- orthorhombic CrSeI [Pmmn], start: r²SCAN: spin-polarised G₀W₀@r2SCAN energy of the lowest unoccupied d state above the CBM (G0W0 from r2SCAN) 0.00 eV
- NaMnSb [P4/nmm], start: r²SCAN: spin-polarised G₀W₀@r2SCAN energy of the lowest unoccupied d state above the CBM (G0W0 from r2SCAN) 0.00 eV